Relaxed structures from a DFT study of an interstitial O2 molecule in amorphous In-Ga oxide (In:Ga = 1:5)

They can include metastable forms and reference structures, such as a clean host or a free molecule. Learned potentials proposed many of the starting structures, and made any amorphous part.

A periodic cell (Ga60In12O110, net moment 2 μB), relaxed in r2SCAN:
182
Lattice="13.1346 0 0 0 13.1346 0 0 0 13.1346" pbc="T T T"
O 9.311 1.85 0.19
O 6.72 9.622 0.183
Ga 0.584 6.573 0.394
O 1.101 12.619 0.429
O 11.897 10.647 0.597
Ga 10.466 7.516 0.693
O 9.408 9.058 0.694
Ga 2.321 9.458 0.685
O 7.644 4.604 0.929
O 8.842 11.581 1.026
Ga 0.031 3.408 1.123
Ga 3.133 2.145 1.166
O 4.59 7.267 1.163
O 1.826 7.744 1.22
O 11.637 0.195 1.257
O 6.859 0.694 1.338
In 6.386 2.937 1.541
O 0.16 5.216 1.562
O 3.488 0.418 1.835
Ga 10.019 2.257 1.799
In 5.53 9.055 1.812
Ga 5.187 12.815 1.832
O 1.475 2.49 1.921
O 4.345 3.284 1.901
O 9.939 6.315 2.018
Ga 2.007 12.435 1.985
O 11.707 2.858 2.05
O 11.682 8.138 2.185
Ga 8.63 10.121 2.227
O 2.29 10.579 2.181
Ga 8.24 12.858 2.183
Ga 11.804 9.969 2.345
O 11.973 12.922 2.341
Ga 8.617 5.136 2.386
O 5.376 11.059 2.41
Ga 3.211 7.182 2.539
O 7.47 8.787 2.815
O 9.488 0.828 2.937
O 2.683 5.461 2.913
O 9.365 3.58 2.956
O 10.207 10.402 3.227
O 4.389 8.379 3.434
O 1.333 0.05 3.511
Ga 3.865 4.139 3.517
Ga 10.89 7.108 3.473
O 7.851 11.562 3.494
O 6.592 3.073 3.63
In 0.727 5.324 3.622
O 12.996 10.395 3.578
O 5.584 0.162 3.669
Ga 1.332 1.973 3.737
Ga 1.547 9.795 3.718
O 7.709 5.897 3.791
O 1.827 7.977 3.896
O 11.855 5.74 4.14
Ga 6.1 11.551 4.106
In 11.098 3.786 4.163
O 2.949 2.742 4.34
O 0.143 3.351 4.282
Ga 7.931 7.709 4.268
O 4.916 5.22 4.479
Ga 6.596 4.659 4.645
O 9.735 7.965 4.583
Ga 9.779 0.758 4.798
In 6.211 1.501 5.124
O 11.195 1.868 5.074
Ga 10.067 10.55 5.061
Ga 4.944 8.633 5.16
O 5.061 10.511 5.295
O 1.854 10.663 5.329
Ga 1.505 12.553 5.294
O 8.279 1.582 5.526
O 6.634 7.985 5.533
O 1.155 1.347 5.631
O 1.198 5.846 5.57
Ga 2.052 7.459 5.682
O 9.778 12.292 5.669
O 9.724 4.4 5.793
O 11.485 9.658 5.934
O 3.257 13.119 5.899
Ga 3.067 1.966 6.074
Ga 12.761 2.315 6.078
O 6.34 12.581 6.107
O 3.782 7.696 6.2
O 13.022 12.041 6.178
O 8.687 9.941 6.253
Ga 0.16 10.144 6.34
O 4.827 2.417 6.377
O 7.086 4.138 6.38
Ga 4.574 11.958 6.444
Ga 8.645 3.096 6.513
Ga 10.491 8.318 6.728
Ga 12.986 5.635 6.837
O 1.052 8.497 6.807
O 12.234 3.918 6.859
O 11.508 6.727 6.892
O 9.016 7.191 6.977
In 8.1 11.829 7.006
Ga 9.999 5.636 7.13
O 3.76 5.195 7.399
O 2.172 2.853 7.539
In 7.448 8.442 7.484
O 12.46 1.455 7.743
In 5.474 4.029 7.752
Ga 12.78 12.788 7.817
Ga 4.306 6.989 7.919
O 9.443 2.331 7.989
O 5.441 8.595 8.071
O 6.646 1.813 8.228
O 4.325 11.413 8.169
Ga 2.274 4.607 8.265
O 0.836 5.689 8.301
O 0.098 10.169 8.282
O 10.36 9.19 8.531
O 1.335 12.882 8.527
In 11.39 2.998 8.696
O 5.798 6.017 8.652
Ga 1.463 8.791 8.677
O 7.272 10.463 8.738
O 3.588 0.761 8.8
Ga 1.901 1.528 8.795
O 10.054 4.828 8.773
O 8.52 12.725 8.828
O 2.849 7.468 8.935
O 11.45 12.126 8.908
Ga 8.235 1.41 9.019
Ga 5.416 10.159 8.992
Ga 11.694 10.301 9.216
Ga 5.166 1.52 9.272
Ga 2.823 12.001 9.276
O 8.011 7.52 9.406
O 2.453 10.14 9.628
O 4.973 3.314 9.728
Ga 9.543 8.297 9.941
O 2.323 4.698 10.135
Ga 6.702 6.481 10.143
O 0.659 7.88 10.143
O 1.056 2.192 10.231
O 12.26 4.248 10.205
Ga 8.217 11.399 10.179
Ga 10.793 5.303 10.391
O 10.955 1.711 10.482
Ga 2.051 6.56 10.491
O 10.867 7.126 10.486
Ga 11.182 13.034 10.511
O 4.91 10.229 10.735
O 5.436 0.592 10.801
O 8.216 1.76 10.826
Ga 0.79 3.995 11.037
O 7.124 4.885 11.028
O 11.678 9.813 11.011
O 9.782 12.041 11.127
O 2.607 12.548 11.062
Ga 12.356 8.089 11.192
Ga 3.163 9.527 11.245
O 8.775 9.509 11.16
Ga 5.493 3.885 11.416
O 12.677 12.636 11.507
O 3.201 7.668 11.563
O 7.161 11.815 11.6
Ga 9.724 2.452 11.652
O 9.838 4.33 11.739
O 6.254 7.468 11.679
Ga 3.992 0.264 11.87
In 1.07 0.963 11.934
O 0.984 5.776 11.941
In 7.015 0.715 12.23
O 4.463 5.106 12.206
O 1.315 9.884 12.338
Ga 5.691 10.823 12.321
Ga 8.289 5.163 12.416
Ga 7.79 8.417 12.421
O 3.043 1.713 12.534
O 0.31 2.92 12.548
Ga 4.611 6.857 12.503
O 8.907 6.899 12.608
In 10.079 10.685 12.633
Ga 0.148 11.282 12.641
O 6.06 2.596 12.651
O 12.109 7.398 12.885
O 3.943 9.833 13.038
O 5.048 12.433 13.075

A periodic cell (Ga60In12O110, net moment 2 μB), relaxed in HSE06:
182
Lattice="13.1346 0 0 0 13.1346 0 0 0 13.1346" pbc="T T T"
O 9.329 1.86 0.193
O 6.696 9.609 0.17
Ga 0.583 6.569 0.392
O 1.093 12.627 0.44
O 11.864 10.667 0.603
Ga 10.457 7.519 0.691
O 9.403 9.061 0.694
Ga 2.305 9.462 0.67
O 7.65 4.596 0.926
O 8.838 11.575 1.03
Ga 0.035 3.403 1.125
O 4.575 7.301 1.149
Ga 3.128 2.136 1.178
O 1.822 7.746 1.214
O 11.636 0.194 1.288
O 6.852 0.689 1.327
In 6.374 2.946 1.533
O 0.183 5.208 1.559
O 3.492 0.409 1.834
Ga 10.021 2.262 1.802
In 5.547 9.049 1.824
Ga 5.187 12.804 1.826
O 1.477 2.49 1.931
O 4.34 3.277 1.908
O 11.707 2.863 2.043
O 9.931 6.314 2.008
Ga 2.006 12.437 1.989
O 11.66 8.141 2.182
Ga 8.632 10.122 2.234
O 2.287 10.583 2.17
Ga 8.232 12.858 2.175
Ga 11.781 9.968 2.341
Ga 8.617 5.133 2.381
O 5.367 11.05 2.407
O 11.969 12.937 2.36
Ga 3.208 7.196 2.538
O 7.474 8.785 2.807
O 9.47 0.833 2.934
O 2.68 5.478 2.929
O 9.381 3.59 2.953
O 10.196 10.396 3.246
O 4.425 8.352 3.437
O 1.346 0.057 3.518
Ga 3.852 4.143 3.515
Ga 10.879 7.101 3.463
O 7.834 11.562 3.477
O 6.605 3.062 3.614
In 0.723 5.309 3.618
O 12.989 10.393 3.551
O 5.586 0.155 3.665
Ga 1.331 1.976 3.746
Ga 1.538 9.813 3.707
O 7.7 5.889 3.78
O 1.859 8.01 3.894
O 11.849 5.729 4.109
Ga 6.09 11.545 4.098
In 11.097 3.786 4.163
O 2.941 2.75 4.349
O 0.137 3.351 4.277
Ga 7.929 7.7 4.255
O 4.922 5.195 4.474
Ga 6.598 4.641 4.634
O 9.726 7.948 4.571
Ga 9.767 0.762 4.793
In 6.215 1.494 5.108
O 11.184 1.873 5.067
Ga 10.064 10.545 5.079
Ga 4.953 8.63 5.164
O 5.055 10.513 5.29
O 1.834 10.676 5.318
Ga 1.502 12.562 5.3
O 8.273 1.59 5.526
O 1.178 5.88 5.545
O 6.652 8.002 5.528
O 1.148 1.355 5.634
Ga 2.057 7.476 5.673
O 9.758 12.295 5.658
O 9.729 4.395 5.8
O 11.489 9.657 5.942
O 3.253 13.122 5.909
Ga 3.078 1.967 6.076
Ga 12.745 2.304 6.077
O 6.339 12.577 6.108
O 3.789 7.691 6.199
O 13.032 12.046 6.202
O 8.686 9.958 6.273
O 4.843 2.411 6.361
O 7.083 4.137 6.374
Ga 0.167 10.152 6.354
Ga 4.574 11.959 6.443
Ga 8.641 3.099 6.515
Ga 12.999 5.622 6.83
Ga 10.529 8.316 6.763
O 1.075 8.515 6.809
O 12.243 3.91 6.859
O 11.524 6.717 6.884
O 9.046 7.207 6.989
In 8.094 11.838 7.005
Ga 10.01 5.639 7.122
O 3.772 5.188 7.41
In 7.469 8.448 7.473
O 2.201 2.839 7.554
O 12.434 1.454 7.74
In 5.479 4.028 7.745
Ga 12.789 12.798 7.833
Ga 4.312 6.988 7.918
O 9.431 2.348 7.999
O 5.465 8.593 8.058
O 6.645 1.815 8.247
O 4.319 11.399 8.162
Ga 2.289 4.598 8.271
O 0.856 5.675 8.282
O 0.1 10.157 8.29
O 10.382 9.182 8.545
O 1.346 12.891 8.531
O 5.799 6.014 8.65
In 11.383 2.997 8.691
Ga 1.468 8.785 8.682
O 7.275 10.477 8.739
O 3.607 0.752 8.811
Ga 1.931 1.524 8.815
O 10.075 4.832 8.762
O 8.52 12.731 8.818
O 2.856 7.468 8.936
O 11.476 12.124 8.931
Ga 8.236 1.412 9.024
Ga 5.426 10.155 8.978
Ga 11.706 10.301 9.232
Ga 5.17 1.528 9.287
Ga 2.825 11.995 9.279
O 8.017 7.53 9.399
O 2.452 10.137 9.637
O 4.984 3.324 9.724
Ga 9.55 8.296 9.95
O 2.314 4.701 10.137
Ga 6.712 6.485 10.13
O 0.656 7.87 10.14
O 1.077 2.185 10.243
O 12.257 4.232 10.202
Ga 8.21 11.413 10.174
Ga 10.797 5.295 10.386
O 10.938 1.705 10.477
Ga 2.047 6.558 10.489
O 10.865 7.116 10.495
Ga 11.179 13.032 10.524
O 4.926 10.217 10.72
O 5.423 0.614 10.824
O 8.217 1.743 10.834
Ga 0.787 3.99 11.039
O 7.125 4.896 11.029
O 11.665 9.793 11.012
O 9.785 12.018 11.117
O 2.605 12.556 11.057
Ga 12.357 8.081 11.197
Ga 3.181 9.515 11.232
O 8.769 9.498 11.165
Ga 5.499 3.895 11.415
O 12.667 12.65 11.531
O 3.204 7.661 11.555
O 7.154 11.828 11.594
Ga 9.72 2.451 11.653
O 9.827 4.329 11.723
O 6.252 7.462 11.667
Ga 3.982 0.258 11.88
In 1.069 0.962 11.94
O 0.978 5.776 11.938
In 7 0.722 12.228
O 4.479 5.106 12.223
Ga 5.688 10.822 12.308
Ga 8.289 5.165 12.415
Ga 7.778 8.414 12.412
O 1.269 9.886 12.354
Ga 4.612 6.859 12.499
O 3.034 1.697 12.552
O 0.319 2.917 12.552
O 8.895 6.901 12.614
In 10.059 10.681 12.635
O 6.072 2.609 12.652
Ga 0.13 11.293 12.665
O 12.105 7.393 12.889
O 3.908 9.854 13.001
O 5.042 12.423 13.072

A periodic cell (Ga60In12O110, charge -1, net moment 1 μB), relaxed in r2SCAN:
182
Lattice="13.1346 0 0 0 13.1346 0 0 0 13.1346" pbc="T T T"
O 9.008 2.3 0.248
O 6.637 9.567 0.162
Ga 0.6 6.519 0.414
O 1.031 12.562 0.44
O 11.264 0.772 0.48
Ga 2.171 9.434 0.603
O 11.647 10.85 0.647
Ga 10.471 7.512 0.69
O 9.348 9.03 0.736
O 7.581 4.721 0.955
Ga 0.083 3.374 1.141
O 8.628 11.517 1.058
Ga 3.182 2.113 1.184
O 4.59 7.286 1.175
O 1.836 7.697 1.227
O 6.869 0.683 1.382
In 6.484 2.942 1.526
O 0.2 5.177 1.597
Ga 10.128 2.122 1.699
O 3.469 0.349 1.797
In 5.481 9.069 1.833
Ga 5.188 12.806 1.837
O 1.532 2.481 1.942
O 4.411 3.222 1.935
O 10.002 6.267 2.004
Ga 1.96 12.385 1.981
O 11.764 2.851 2.082
O 11.659 8.199 2.176
O 2.271 10.526 2.151
Ga 11.723 10.041 2.314
Ga 8.592 10.074 2.274
Ga 8.218 12.827 2.262
Ga 8.689 5.071 2.374
O 5.343 11.053 2.428
Ga 3.202 7.184 2.542
O 7.391 8.782 2.832
O 9.586 0.727 2.902
O 9.411 3.493 2.909
O 2.712 5.456 2.942
O 10.156 10.454 3.24
O 1.315 0.042 3.507
Ga 3.897 4.12 3.514
Ga 10.899 7.128 3.457
O 4.373 8.362 3.471
O 12.964 10.486 3.491
O 6.663 3.043 3.627
O 7.814 11.564 3.586
O 5.541 0.155 3.682
Ga 1.35 1.968 3.748
In 0.75 5.351 3.657
Ga 1.47 9.787 3.684
O 7.779 5.851 3.784
O 1.783 7.975 3.918
In 11.141 3.772 4.077
O 11.869 5.764 4.143
Ga 6.053 11.543 4.126
Ga 7.928 7.668 4.233
O 0.177 3.366 4.311
O 2.972 2.732 4.351
O 4.966 5.194 4.465
O 9.701 8.044 4.461
Ga 6.645 4.633 4.626
Ga 9.863 0.703 4.77
In 6.25 1.496 5.104
O 11.219 1.88 5.094
Ga 10.063 10.423 5.08
Ga 4.984 8.601 5.183
O 5.072 10.489 5.338
O 1.808 10.644 5.303
Ga 1.488 12.544 5.29
O 8.342 1.518 5.519
O 6.669 7.924 5.542
O 1.169 1.346 5.634
O 1.255 5.857 5.604
O 9.853 12.233 5.643
Ga 2.076 7.491 5.705
O 9.813 4.408 5.769
O 3.247 13.093 5.909
O 11.535 9.603 5.964
Ga 3.102 1.945 6.074
Ga 12.785 2.34 6.09
O 6.311 12.613 6.13
O 3.813 7.677 6.225
O 13.046 12.04 6.241
O 7.157 4.101 6.346
O 8.652 9.96 6.262
O 4.864 2.397 6.362
Ga 8.736 3.079 6.44
Ga 0.192 10.158 6.428
Ga 4.569 11.956 6.471
O 12.302 3.935 6.917
Ga 13.108 5.607 6.919
O 1.108 8.518 6.874
In 8.129 11.884 6.906
O 11.648 6.714 6.993
O 9.186 7.224 6.95
Ga 10.698 8.317 6.977
Ga 10.115 5.621 7.122
O 3.855 5.156 7.423
In 7.567 8.419 7.465
O 2.235 2.822 7.561
O 12.528 1.492 7.768
In 5.576 3.981 7.769
Ga 4.374 6.955 7.933
Ga 12.815 12.826 7.869
O 9.49 2.378 7.971
O 5.542 8.551 8.051
O 4.33 11.355 8.183
O 6.655 1.951 8.267
Ga 2.395 4.55 8.318
O 0.995 5.689 8.354
O 0.09 10.139 8.37
O 1.397 12.854 8.535
O 10.39 9.243 8.626
In 11.436 3.008 8.747
O 5.878 5.978 8.666
Ga 1.494 8.78 8.745
O 7.326 10.473 8.699
O 8.425 12.816 8.726
O 3.653 0.73 8.803
Ga 1.961 1.496 8.819
O 10.152 4.864 8.791
Ga 5.498 10.13 8.933
O 11.479 12.213 8.937
Ga 8.265 1.491 8.995
O 2.942 7.487 8.975
Ga 5.195 1.529 9.316
Ga 11.692 10.413 9.333
Ga 2.858 11.971 9.324
O 8.12 7.478 9.396
O 2.507 10.107 9.723
O 4.95 3.311 9.772
Ga 8.208 11.477 10.045
Ga 6.808 6.443 10.144
Ga 9.614 8.29 10.054
O 12.347 4.264 10.22
O 2.414 4.654 10.183
O 0.723 7.858 10.197
O 1.12 2.159 10.256
Ga 10.911 5.374 10.407
O 10.95 1.749 10.506
Ga 2.084 6.514 10.489
O 11.007 7.189 10.528
Ga 11.183 13.06 10.647
O 5.101 10.147 10.714
O 5.504 0.547 10.805
O 8.254 1.735 10.816
O 9.849 11.792 10.843
Ga 0.858 3.959 11.07
O 7.161 4.833 11.052
O 11.664 9.85 11.089
O 2.672 12.544 11.085
Ga 3.419 9.373 11.161
O 8.732 9.423 11.237
Ga 5.514 3.863 11.445
Ga 12.527 8.251 11.362
O 12.808 12.561 11.361
O 3.299 7.564 11.561
O 7.306 11.843 11.603
Ga 9.71 2.498 11.683
O 9.9 4.375 11.701
O 6.294 7.382 11.697
Ga 4.051 0.256 11.889
In 1.098 0.906 11.96
O 1.057 5.731 11.972
In 7.075 0.745 12.268
Ga 5.836 10.867 12.27
O 4.505 5.009 12.357
Ga 8.342 5.124 12.443
Ga 4.675 6.764 12.549
Ga 7.79 8.355 12.482
O 0.84 9.682 12.513
O 3.078 1.684 12.55
O 0.37 2.886 12.568
O 8.951 6.866 12.612
In 9.868 10.756 12.636
O 10.477 0.201 12.718
O 6.04 2.551 12.665
Ga 13.088 11.285 12.684
O 12.128 7.33 12.922
O 3.745 9.889 12.926
O 5.123 12.402 13.068

A periodic cell (Ga60In12O110, charge -1, net moment 1 μB), relaxed in HSE06:
182
Lattice="13.1346 0 0 0 13.1346 0 0 0 13.1346" pbc="T T T"
O 6.63 9.556 0.157
O 9.031 2.31 0.25
Ga 0.603 6.52 0.412
O 11.258 0.763 0.496
O 1.031 12.585 0.453
Ga 2.169 9.441 0.597
Ga 10.466 7.507 0.693
O 9.357 9.028 0.735
O 11.64 10.848 0.651
O 7.587 4.705 0.957
Ga 0.087 3.369 1.141
O 8.649 11.506 1.054
Ga 3.177 2.102 1.197
O 4.58 7.313 1.165
O 1.835 7.703 1.222
O 6.863 0.67 1.364
In 6.468 2.947 1.523
O 0.225 5.17 1.59
Ga 10.131 2.129 1.705
O 3.478 0.343 1.81
In 5.513 9.055 1.848
Ga 5.19 12.788 1.833
O 4.403 3.219 1.938
O 1.532 2.478 1.952
O 9.994 6.263 2.002
Ga 1.961 12.394 1.989
O 11.762 2.864 2.077
O 2.268 10.538 2.144
O 11.644 8.194 2.178
Ga 8.218 12.821 2.24
Ga 11.713 10.032 2.315
Ga 8.604 10.073 2.274
Ga 8.686 5.065 2.376
O 5.348 11.038 2.427
Ga 3.201 7.199 2.543
O 7.414 8.772 2.827
O 9.567 0.734 2.899
O 9.423 3.5 2.915
O 2.71 5.472 2.955
O 10.155 10.43 3.26
O 1.322 0.048 3.517
Ga 3.885 4.124 3.511
Ga 10.896 7.112 3.451
O 4.412 8.337 3.473
O 12.963 10.482 3.473
O 6.665 3.034 3.613
In 0.75 5.325 3.649
O 7.811 11.557 3.56
O 5.558 0.144 3.675
Ga 1.471 9.808 3.679
Ga 1.349 1.968 3.757
O 7.765 5.843 3.778
O 1.822 8.011 3.914
In 11.141 3.769 4.078
O 11.873 5.745 4.114
Ga 6.059 11.536 4.119
Ga 7.934 7.655 4.232
O 0.173 3.36 4.306
O 2.965 2.738 4.358
O 4.967 5.171 4.464
O 9.707 7.999 4.479
Ga 6.642 4.618 4.62
Ga 9.844 0.719 4.763
In 6.252 1.489 5.088
O 11.213 1.88 5.081
Ga 10.07 10.452 5.097
Ga 4.992 8.601 5.188
O 5.07 10.492 5.33
O 1.792 10.661 5.298
Ga 1.486 12.555 5.301
O 8.332 1.538 5.513
O 6.686 7.948 5.54
O 1.166 1.352 5.641
O 1.232 5.889 5.576
O 9.826 12.253 5.639
Ga 2.081 7.504 5.695
O 9.812 4.404 5.778
O 3.249 13.097 5.916
O 11.534 9.616 5.97
Ga 3.112 1.948 6.076
Ga 12.771 2.327 6.09
O 6.32 12.603 6.124
O 3.819 7.674 6.224
O 4.879 2.39 6.347
O 7.149 4.106 6.346
O 8.668 9.971 6.282
O 13.053 12.046 6.263
Ga 8.726 3.089 6.447
Ga 0.195 10.165 6.434
Ga 4.575 11.958 6.466
O 12.307 3.925 6.912
Ga 13.102 5.602 6.896
O 1.127 8.535 6.867
In 8.123 11.882 6.919
O 11.644 6.712 6.964
O 9.186 7.227 6.971
Ga 10.696 8.316 6.963
Ga 10.114 5.626 7.116
O 3.862 5.151 7.434
In 7.572 8.422 7.463
O 2.257 2.814 7.571
O 12.496 1.487 7.763
In 5.576 3.982 7.767
Ga 4.375 6.955 7.934
Ga 12.817 12.832 7.886
O 9.471 2.393 7.98
O 5.554 8.556 8.045
O 4.336 11.358 8.178
O 6.647 1.956 8.289
Ga 2.392 4.553 8.312
O 0.994 5.684 8.321
O 0.095 10.13 8.369
O 1.403 12.867 8.537
O 10.407 9.226 8.622
In 11.425 3.005 8.739
O 5.877 5.982 8.665
Ga 1.498 8.774 8.742
O 7.327 10.488 8.707
O 8.428 12.82 8.724
O 3.665 0.728 8.813
Ga 1.983 1.498 8.834
O 10.167 4.864 8.778
Ga 5.503 10.133 8.929
Ga 8.259 1.494 9.002
O 2.939 7.479 8.97
O 11.498 12.2 8.962
Ga 5.192 1.541 9.336
Ga 11.702 10.398 9.33
Ga 2.857 11.968 9.319
O 8.116 7.492 9.398
O 2.517 10.102 9.707
O 4.959 3.324 9.774
Ga 9.62 8.291 10.05
Ga 6.81 6.449 10.139
Ga 8.205 11.495 10.052
O 12.338 4.247 10.218
O 2.391 4.662 10.173
O 0.725 7.86 10.201
O 1.137 2.157 10.265
Ga 10.905 5.359 10.402
O 10.932 1.739 10.497
Ga 2.084 6.516 10.494
O 10.995 7.171 10.536
O 5.101 10.141 10.706
Ga 11.18 13.055 10.661
O 5.485 0.569 10.83
O 8.251 1.722 10.824
O 9.839 11.797 10.864
Ga 0.85 3.959 11.069
O 7.159 4.848 11.056
Ga 3.42 9.371 11.147
O 11.648 9.824 11.075
O 2.666 12.548 11.073
O 8.741 9.413 11.243
Ga 5.519 3.875 11.448
Ga 12.512 8.232 11.353
O 12.8 12.573 11.39
O 3.307 7.564 11.546
O 7.28 11.855 11.593
Ga 9.707 2.491 11.683
O 9.884 4.369 11.685
O 6.295 7.382 11.692
Ga 4.037 0.24 11.9
In 1.097 0.911 11.961
O 1.051 5.735 11.968
In 7.057 0.751 12.262
Ga 5.829 10.857 12.267
O 4.515 5.021 12.359
Ga 8.34 5.122 12.445
Ga 4.676 6.774 12.547
Ga 7.788 8.351 12.474
O 0.828 9.704 12.53
O 3.071 1.662 12.571
O 0.38 2.886 12.57
O 8.94 6.863 12.627
In 9.877 10.736 12.634
O 10.489 0.214 12.737
O 6.055 2.566 12.668
Ga 13.092 11.305 12.715
O 12.127 7.33 12.925
O 3.725 9.895 12.9
O 5.106 12.383 13.069

A periodic cell (Ga60In12O110, charge -2), relaxed in r2SCAN:
182
Lattice="13.1346 0 0 0 13.1346 0 0 0 13.1346" pbc="T T T"
O 9.188 0.175 0.053
O 6.586 9.432 0.128
O 8.757 2.965 0.226
Ga 0.599 6.478 0.395
O 0.897 12.497 0.397
Ga 10.446 7.439 0.639
Ga 2.106 9.425 0.578
O 11.404 10.935 0.573
O 9.292 8.948 0.733
Ga 3.162 2.083 1.132
Ga 0.03 3.336 1.09
O 7.338 4.957 1.069
O 4.587 7.302 1.18
O 1.815 7.677 1.208
O 8.256 11.308 1.238
O 6.793 0.715 1.47
In 6.47 3.005 1.494
Ga 9.94 2.279 1.56
O 0.168 5.135 1.564
O 3.417 0.288 1.68
O 1.495 2.44 1.879
O 11.648 2.841 1.944
O 4.375 3.19 1.908
In 5.498 9.069 1.871
Ga 1.891 12.345 1.907
Ga 5.162 12.813 1.855
O 9.958 6.274 2.034
O 11.608 8.231 2.127
O 2.292 10.508 2.123
Ga 11.65 10.078 2.208
Ga 8.637 9.852 2.276
Ga 8.205 12.829 2.251
Ga 8.561 5.163 2.413
O 5.434 11.061 2.445
Ga 3.2 7.193 2.527
O 9.569 0.816 2.779
O 9.328 3.574 2.897
O 2.701 5.455 2.882
O 7.353 8.784 2.98
O 10.11 10.494 3.22
O 12.958 10.538 3.307
Ga 10.896 7.149 3.43
O 1.323 0.03 3.458
Ga 3.881 4.117 3.467
O 4.372 8.364 3.496
O 6.607 3.067 3.624
In 0.747 5.338 3.606
Ga 1.422 9.772 3.617
O 5.298 0.153 3.74
Ga 1.337 1.957 3.695
O 7.759 5.886 3.911
O 1.773 7.97 3.891
O 7.814 11.953 3.878
In 11.102 3.8 3.981
O 11.873 5.779 4.1
Ga 6.042 11.611 4.149
O 0.135 3.357 4.201
O 2.94 2.744 4.318
O 4.918 5.212 4.431
Ga 7.946 7.677 4.385
O 9.727 8.084 4.457
Ga 9.826 0.745 4.64
Ga 6.585 4.638 4.653
In 6.209 1.494 5.048
O 11.168 1.933 5.017
Ga 10.11 10.512 5.073
Ga 4.986 8.645 5.208
O 1.779 10.619 5.229
Ga 1.491 12.537 5.234
O 5.08 10.532 5.367
O 8.317 1.503 5.492
O 1.27 5.843 5.543
O 1.134 1.359 5.571
O 6.667 7.997 5.643
O 9.987 12.325 5.609
O 9.794 4.429 5.734
Ga 2.111 7.469 5.676
O 11.569 9.629 5.926
Ga 3.084 1.958 6.041
Ga 12.739 2.346 6.007
O 3.189 13.096 5.95
O 3.834 7.683 6.244
O 13.084 12.023 6.207
O 6.252 12.711 6.216
O 4.845 2.403 6.341
O 8.704 10.059 6.264
Ga 8.72 3.088 6.389
O 7.132 4.097 6.353
Ga 0.238 10.137 6.418
Ga 4.551 11.995 6.5
In 8.165 12.046 6.741
O 12.31 3.948 6.845
Ga 13.091 5.627 6.842
O 11.626 6.736 6.903
O 9.152 7.265 6.898
Ga 10.682 8.344 6.91
O 1.145 8.49 6.852
Ga 10.086 5.652 7.078
O 3.885 5.153 7.423
O 2.239 2.816 7.545
In 7.599 8.5 7.544
O 12.477 1.497 7.68
In 5.574 3.939 7.806
Ga 12.841 12.857 7.795
O 9.47 2.423 7.93
Ga 4.423 6.935 7.963
O 5.56 8.524 8.12
O 4.296 11.319 8.185
O 6.661 1.971 8.3
Ga 2.377 4.574 8.26
O 1.007 5.745 8.253
O 0.141 10.104 8.34
O 10.402 9.222 8.601
O 1.39 12.864 8.552
In 11.429 3.046 8.675
O 10.183 4.913 8.746
O 5.905 5.918 8.728
Ga 1.517 8.718 8.739
O 7.322 10.471 8.71
O 8.431 12.857 8.652
O 3.689 0.698 8.82
Ga 2.022 1.495 8.819
O 11.496 12.165 8.812
Ga 5.494 10.132 8.947
Ga 8.293 1.54 9.01
O 2.975 7.457 8.993
Ga 11.731 10.378 9.271
Ga 2.839 11.935 9.332
Ga 5.23 1.488 9.363
O 8.171 7.44 9.415
O 2.501 10.071 9.732
O 4.932 3.261 9.809
Ga 8.225 11.537 9.965
O 12.402 4.283 10.123
O 2.391 4.641 10.123
Ga 9.657 8.282 10.075
O 1.135 2.128 10.237
Ga 6.905 6.339 10.184
O 0.774 7.833 10.236
O 10.925 1.741 10.344
Ga 10.952 5.382 10.383
Ga 11.16 13.079 10.427
Ga 2.131 6.485 10.525
O 11.071 7.204 10.51
O 5.104 10.15 10.726
O 5.568 0.448 10.811
O 8.291 1.729 10.833
O 9.87 11.827 10.8
Ga 0.858 3.921 11.033
O 11.782 9.906 11.031
O 7.217 4.741 11.13
Ga 3.446 9.333 11.148
O 2.678 12.52 11.088
O 8.792 9.369 11.296
Ga 12.573 8.287 11.393
O 12.661 12.639 11.375
Ga 5.536 3.829 11.465
O 10.015 4.332 11.627
O 3.352 7.529 11.572
O 7.4 11.74 11.62
Ga 9.784 2.44 11.713
O 6.335 7.315 11.687
Ga 4.089 0.205 11.897
In 1.093 0.851 11.928
O 1.103 5.671 11.98
In 7.143 0.716 12.314
O 4.502 4.983 12.348
Ga 5.888 10.816 12.279
O 3.076 1.645 12.498
O 0.33 2.839 12.52
Ga 7.834 8.242 12.491
Ga 8.416 4.862 12.584
Ga 4.734 6.73 12.568
O 8.986 6.717 12.621
O 0.674 9.644 12.607
Ga 12.874 11.244 12.593
O 5.978 2.475 12.667
In 9.51 10.998 12.693
O 12.128 7.277 12.903
O 3.652 9.904 12.892
O 10.368 1.064 13.052
O 5.174 12.349 13.07
